DFT results

formula; symmetry; case; functional; remark; result
single O dopant replacing a host atom 4.7 Å under the Al(111) surface; -; O moves off-site on relaxation; r2SCAN+rVV10 on rescaled rev-vdW-DF2 geometries; the same calculation in rev-vdW-DF2 missed its lab check on pure metals; substitution energy (O taken from gaseous H2O minus H2, Al returned to solid Al) -0.51 eV
a-InGaZnO₄ at a low density of 4.75 g/cm³; -; "Zn atom (neighbours O at 1.83, 1.88 and 1.88 Å; nearest metal Zn at 2.95 Å; 2.43 Å from the defect) at an O vacancy (charge +2; the missing O was bonded to 2 In and 1 Zn; nearest metals Zn at 2.4 Å, Zn at 2.8 Å, In at 2.9 Å, Ga at 3.9 Å and Zn at 4.0 Å)"; LAK ΔSCF on r2SCAN geometries; "not checked against measurements; a learned potential made the glass; includes a lasting rearrangement of the glass; without the cell's charged background, about 0.2 eV higher per unit of positive charge"; core-level Zn 2p binding-energy shift (relative to its element's mean in the defect-free film) 0.74 eV
interstitial O in amorphous In-Ga oxide (In:Ga = 1:2); -; at a site where it rests at charge 0 as a peroxide ion, with O bonded to Ga at 1.83 Å, In at 2.26 Å, and O bonded to In at 2.14 Å, In at 2.45 Å, Fermi level at the conduction band minimum, against ½O2; HISS; "a learned potential made the glass; not checked against measurements, and a related check on crystals missed; a single hole may be bound too weakly; one site in one model; includes a lasting rearrangement of the glass"; formation energy (charge -1) -0.24 eV
antipolar o-ZrO₂ (Pbca) containing 3.12% Y and 3.12% Ga on a cation basis plus compensating V_O on 1.56% of the O sublattice; -; unstressed, disorder represented by a single Zr₃₀YGaO₆₃ quasirandom cell; r2SCAN+rVV10; not checked against measurements; "shortest edge of the pseudocubic cell 5.039 Å; middle edge of the pseudocubic cell 5.095 Å; longest edge of the pseudocubic cell 5.255 Å"
bare W(110) surface; -; etch step XeF2(g) → F (on 1 W) + XeF (on 3 W) (XeF2 breaking its Xe-F bond), surface unit cell of 1.13 nm²; rev-vdW-DF2//r2SCAN+rVV10; not checked against measurements; reaction energy (from the separated reactants to the product) -3.22 eV
baddeleyite-type HfO₂; -; Si–C defect pair (SiHf–CO), charge +1, spin 1/2, on the O site with 4 Hf at a mean 2.20 Å, about C1 symmetry, nucleus: O with 1 C at 1.44 Å and 3 Hf at 2.12 to 2.37 Å, 1.44 Å from the atom with the most spin; DD-PBE0 on HSE06 geometries; this charge is never the stable one; "isotropic ¹⁷O hyperfine coupling a -12.6 MHz; axial ¹⁷O hyperfine coupling b (A∥ = a + 2b) -19.1 MHz; quadrupole coupling eQVzz/h of ¹⁷O -7.30 MHz; net spin on the atom (in its Voronoi cell) 0.107 electrons"
gas-phase dissociative electron attachment e⁻ + Mo(NtBu)2(NMe2)2 → Mo(NtBu)2(NMe2) + NMe2⁻; -; -; r2SCAN-D4//ωB97X-D3(BJ); not checked against measurements; thermochemical threshold energy at 0 K 2.66 eV
surface reaction Al(CH₃)₃I_ads → Al(CH₃)₂I_ads + CH₃_ads on Al₃Ti(110), Al termination; -; -; RPBE//rev-vdW-DF2; only an estimate, as no saddle converged; activation barrier from the adsorbed reactant 0.35 eV
ZrHF⁻ + F dissociation channel of isolated ZrHF₂⁻; -; -; ωB97M-V//ωB97X-D3(BJ); not checked against measurements; dissociation energy at 0 K 6.92 eV
parallel bilayer of PtS2 on H-MoTe2 sliding from AbA BcA to AbA CaB stacking; -; atomic planes listed from the bottom, A/B/C for anions, layers strained to share one in-plane unit cell; rev-vdW-DF2; not checked against measurements; "lattice constant 3.535 Å; change in the electrostatic potential step (vacuum above minus below) 203.7 mV; switchable 2D polarization (half the magnitude of the change in the vertical dipole per area) 0.902 pC/m"
reaction cyclo[CH(SiH₃)CHCHCHCH]* → (Cp)* + SiH₃* on Ni/Si-terminated NiSi(111); -; -; harmonic transition-state theory on RPBE//rev-vdW-DF2; "a much lower path may exist; the saddle is mainly another motion than the bond's breaking"; "log10 of the forward rate constant in s⁻¹ (200 °C) -4.4; log10 of the forward rate constant in s⁻¹ (300 °C) -1.3; log10 of the forward rate constant in s⁻¹ (400 °C) 0.9; log10 of the backward rate constant in s⁻¹ (300 °C, per site at unit coverages) -8.7; log10 of the reaction probability per collision from the gas (300 °C) -16.2"
gaseous Mo(CO)3(CNMe); -; name: tricarbonyl(methyl isocyanide)molybdenum; PBE0-D3(BJ)//ωB97X-D3(BJ); -; vertical ionization energy 7.48 eV
post-reaction complex of the abstraction NbBr₅ + CH₃ → NbBr₄ + CH₃Br in the gas phase; -; doublet spin state; ωB97X-D3(BJ); -; "Nb-Br distance (bond that the reaction breaks) 2.79 Å; Nb-Br Mayer bond order (bond that the reaction breaks) 0.42; C-Br distance (bond that the reaction forms) 1.93 Å; C-Br Mayer bond order (bond that the reaction forms) 0.97"
cubic BN; F-43m; Cl replacing N (ClN), q = +2, defect density 1×10²⁰ cm⁻³, without phonon-carrier scattering; HSE06 (partly with r2SCAN force constants) + T-matrix and Boltzmann transport; "the same calculation in r2SCAN missed its lab check on dopants that give free carriers; the defect's scattering is probably a little low; from a small supercell, whose images affect the defect strongly"; lattice thermal conductivity at 300 K (with only the defect's force-constant change) 665 W/(m K)
gas-phase SiHI₂ fragmenting into SiI₂ and atomic hydrogen; -; -; r2SCAN-D4//ωB97X-D3(BJ); not checked against measurements; bond dissociation energy at 0 K 2.28 eV
Cl₂ adsorbed on the clean Rh(111) surface; -; coverage 1.01 per nm², reacted: split into 2 × Cl (on Rh), 1 Cl-Cl bond opened; vdW-DF2; the same calculation in r2SCAN+rVV10 missed its lab check; reactive adsorption energy from the gas (negative if exothermic) -3.67 eV
[Ni(OH)₂(H₂O)₄](aq); -; triplet state, octahedral geometry; B3LYP-D4/C-PCM with no outer waters; -; "shortest bond length from Ni to hydroxide 1.985 Å; longest bond length from Ni to hydroxide 2.024 Å; shortest bond length from Ni to water 2.140 Å; longest bond length from Ni to water 2.231 Å"
orthorhombic Ca₃Au; Pnma; relaxed using the r2SCAN functional, c the shortest axis and b the longest; LAK; -; "ballistic conductance per area (across the (001) plane) 0.342 ×10¹⁵ S/m²; ballistic conductance per area (across the (100) plane) 0.319 ×10¹⁵ S/m²; ballistic conductance per area (across the (010) plane) 0.372 ×10¹⁵ S/m²; ballistic conductance per area (across the (110) plane) 0.354 ×10¹⁵ S/m²; ballistic conductance per area (across the (101) plane) 0.320 ×10¹⁵ S/m²; ballistic conductance per area (across the (011) plane) 0.362 ×10¹⁵ S/m²"
unpassivated CaO(100) surface; -; reaction Ca* + BCl3(g) → [1 B in Ca's place, with 1 Cl adsorbed]* + CaCl2(g) at a top Ca atom (originally bonded to 5 O), surface unit cell of 1.37 nm²; rev-vdW-DF2//r2SCAN+rVV10; not checked against measurements; reaction energy of the conversion -1.01 eV
bare Mo(110) surface; -; etch step CCl4(g) → CCl (on 3 Mo) + 3 Cl (each on 3 Mo) (CCl4 breaking its C-Cl bond), surface unit cell of 1.12 nm²; r2SCAN+rVV10; -; zero-point correction to the reaction energy (from the separated reactants to the product) -0.02 eV
amorphous In-Ga-O with In:Ga = 3:1; -; "In atom (bonded to 5 O; 2.56 Å from the defect) at an O vacancy holding one H (charge +1; as H on metal; the missing O was bonded to 4 In; nearest metals In at 2.0 Å, In at 2.4 Å, In at 2.5 Å, In at 2.6 Å and In at 3.2 Å)"; r2SCAN; "not checked against measurements; a learned potential made the glass; without the cell's charged background, about 0.2 eV higher per unit of positive charge; with the core hole its sign may differ"; "initial-state In 1s binding-energy shift (relative to its element's mean in the defect-free film) 0.21 eV; initial-state In 1s binding-energy shift (relative to the same atom without the defect) 0.00 eV"
zinc-blende InAs; -; H interstitial (Hᵢ), q = +1, defect density 1×10²⁰ cm⁻³, RTA at 300 K, without phonon-carrier scattering; PBEsol (partly with r2SCAN force constants) + T-matrix and Boltzmann transport; "the same calculation in r2SCAN missed its lab check on dopants that give free carriers; the defect's scattering is probably a little low; the host's gap nearly or wholly closes in this functional; rough, as an atom is too loosely held to be harmonic"; "phonon frequency (below which 50% of the heat is carried) 1.1 THz; phonon mean free path (below which 50% of the heat is carried) 130 nm"
hexagonal La₂O₃; -; Mn replacing La (MnLa), net spin moment: 4 μB for charge 0, 5 μB for charge -1; HSE06; -; "mass-weighted displacement ΔQ between the charge states (0/-1) 9.18 amu^½ Å; largest displacement of an atom between the charge states (0/-1) 0.83 Å"
gas-phase dissociative electron attachment e⁻ + TiCl3(NEt2) → TiCl3 + NEt2⁻; -; -; B2GP-PLYP-D3(BJ)//ωB97X-D3(BJ); not checked against measurements; thermochemical threshold energy at 0 K 2.77 eV